4H-silicon carbide (space group P6₃mc, No. 186), defect pair of a vacancy on the silicon sublattice and carbon-site sulfur, 4H polytype, charge +1, spin 3/2, on the hexagonal site of Si and the quasi-cubic site of C, about Cs symmetry, nucleus: Si with 4 C at 1.84 to 1.89 Å, 1.84 Å from the atom with the most spin | PBEsol on HSE06 geometries (remark: a state with opposed spins is lower; the ground state is unsure; the isotropic part lacks core polarization) | ²⁹Si a_iso: 8.38 MHz | anisotropic ²⁹Si hyperfine constant b (A∥ = a + 2b): 0.13 MHz
cubic yttrium oxide, yttrium-site titanium, Y sublattice position coordinated by 6 O atoms, mean separation 2.28 Å, total spin magnetization 0 μB (charge state +1), 1 μB (charge state 0) | DD-r2SCAN | (+/0) level relative to the valence band maximum: 4.16 eV | (+/0) level's depth below the conduction band minimum: 2.66 eV
Mo(110)–monoclinic HfO₂(010)–Mo(110) junction with O added at an areal density of 5.6 nm⁻², O atom (bonded to 3 Hf at 2.06 to 2.17 Å and 1 Mg at 2.28 Å; bonded to the added Mg; 4.4 Å into the monoclinic HfO2(010) from the electrode's outer plane) at Mg on Hf's site (3.2 Å into the monoclinic HfO2(010) from the electrode's outer plane) in a stack | r2SCAN ΔSCF (remark: atoms' shifts narrowly missed their lab check; one small model of the interface) | O 1s binding energy shift with respect to the same atom without the defect: -0.66 eV
cubic scandium trialuminide (Al₃Sc) (space group Pm-3m, No. 221), randomly distributed Ta_Sc substitutional defects, 2.9 defects per 100 lattice sites, i.e. 12% of the Sc sublattice | DFT (PBEsol) | density: 3.52 g/cm^3 | volume dilatation referred to a perfect lattice of as many sites (uncertain by no less than 0.5 percentage points): -1.3 %
In-La co-doped wurtzite AlN with 8.33% In and 8.33% La on the cation sites, zero stress, single Al₄₀In₄La₄N₄₈ SQS, homogeneous polarization switching via the nonpolar h-BN-like phase | r2SCAN meta-GGA (remark: the same calculation in r2SCAN+rVV10 missed its lab check; real films switch at far lower fields) | ideal coercive field from the steepest point of the switching energy profile, forward: 34.8 MV/cm | homogeneous-switching coercive field from the path's steepest slope, backward: 33.9 MV/cm
VN (space group P-6m2), Sn migration by the vacancy mechanism, on N's site, paired with a vacancy of N | r2SCAN meta-GGA (remark: this method missed its lab check; a structure wasn't relaxed in its final electronic state; an upper bound) | activation energy for diffusion with a frozen-in vacancy concentration: 2.95 eV
α-cristobalite SiO2(101) with 4.9 single silanols per nm², band of the skeletal bend at CH bonded to two C and Ru (mixed with the bend of CH bonded to two C and Ru; skeletal bend at Ru bonded to five C and two O; the higher in wavenumber of 2 such; one mode per cell) at the reacting site before the step O-Ru(C5H5)* + H2O + H2O → O-Ru(OH)* + CpH + H2O (earlier: RuCp2 binds at O-H and loses Cp as CpH), 1.6 nm² cell | DFT (PBEsol) (remark: not checked against measurements) | per-cell infrared absorption intensity for light polarized normal to the surface: 2.3 km/mol
short-circuited CoAl(110)/wurtzite Ga₀.₆₇Sc₀.₃₃N(0001)/CoAl(110) capacitor, 8 cation planes thick, ordered alloy with zigzag chains of the rarer cation, CsCl-type CoAl strained to fit the film, abrupt single-domain model, at the interface that the polarization points toward | r2SCAN+rVV10 (remark: not checked against measurements; the electrode is strained by up to 6.6%) | d(outermost film cations–first electrode plane): 2.48 angstrom | electrode rumpling (first atomic layer): 0.22 angstrom | electrode Bader charge (half nearest the interface): -1.75 e/nm² | average net charge on the film's outermost nitrogen atoms from Bader analysis: -1.65 e | maximum protrusion of film nitrogen beyond the film's outermost cations: -0.62 angstrom
RuO₂ on the Al/Ru-terminated (110) surface of RuAl | r2SCAN+rVV10//rev-vdW-DF2 (remark: the same calculation in rev-vdW-DF2 missed its lab check; the slab's lower magnetic state isn't used) | surface binding energy of the adsorbate, Eb (negative if bound): -5.75 eV | E_form (ref. Ru(s), H₂O(g), H₂(g)): 0.75 eV
m-zirconia, defect pair of zirconium-site hafnium and oxygen-site carbon, charge +1, spin 1/2, on the O site with 3 Zr at a mean 2.09 Å, about C1 symmetry, nucleus: Hf with 6 O at 2.08 to 2.27 Å and 1 C at 2.22 Å, part of the defect, 2.22 Å from the atom with the most spin | DD-PBE0 on HSE06 geometries (remark: the isotropic part lacks core polarization) | ¹⁷⁷Hf Fermi contact hyperfine interaction: -14.6 MHz | ¹⁷⁷Hf dipolar HFC A_dip (A∥ = A_iso + 2A_dip): 1.47 MHz
the aqueous cleavage of the Si-Cl bond of SiCl2(OH)-Cl by water (helped by HF), 3 further explicit waters, etchant at 1 mol/L, an alternative to the lowest path found, associative path | ωB97M-V/SMD//B3LYP-D4 (remark: this method missed its lab check) | ΔG‡ at 25 °C (maximum rise in G from the reactants or any prior minimum): 50.7 kJ/mol
homogeneous gas reaction in which MoI₄ and SiH(CH₃)₃ swap ligands to yield MoHI₃ and SiI(CH₃)₃ | transition-state theory with Eckart tunneling on ωB97M-V//ωB97X-D3(BJ) (remark: not checked against measurements) | decadic logarithm of the reaction rate constant in cm³ per molecule per second at 100 °C in the high-pressure limit: -24.9 | decadic logarithm of the reaction rate constant in cm³ per molecule per second at 200 °C in the high-pressure limit: -22.7 | decadic logarithm of the reaction rate constant in cm³ per molecule per second at 300 °C in the high-pressure limit: -21.3 | decadic logarithm of the reaction rate constant in cm³ per molecule per second at 400 °C in the high-pressure limit: -20.3